Calculated properties

DFT-PBEsol predicts that K2CAs2 in No. 139 has a theoretical smallest direct gap of 1.541 eV.
DFT-PBEsol gives γ-Ba4Ta2O9 in No. 176 (under uniaxial strain of +2.4% in the [1-100] direction) a theoretical smallest direct gap of 4.075 eV.
B1WC predicts that CsCuF6 in No. 148 has a theoretical smallest direct gap of 2.522 eV.
GW (G0W0@PBE) gives zinc metasilicate in No. 155 a theoretical smallest direct gap of 5.988 eV.